DFT-r2SCAN predicts that Ti5V3C4 (Cm) has an a-axis length of 10.04 angstrom, a lattice parameter b of 3.040 angstrom and a lattice constant c of 10.24 angstrom.

r²SCAN+rVV10 gives a (010)-oriented surface of LiP (lithium monophosphide) (P2_1/c, No. 14) (4.9 Å thin film) a specific surface energy of 0.72 J/m2.